Simulation summary

We ran vdW-DF3-opt2 on Ti2Pt2InSb (I-42d, No. 122) and found that its formation energy is -0.74 eV per atom.
When CdYZn4 (P6/mmm, No. 191) is calculated with AM05, the computed band gap is 0.00 eV.